{"formula": "PtGaGe", "sg": "No. 216", "xc": "AM05", "volume [Å³/atom]": 17.5}
{"formula": "Al5P2As3", "sg": "No. 119", "case": "at 1.5 GPa", "xc": "WC", "volume [Å³/atom]": 21.5}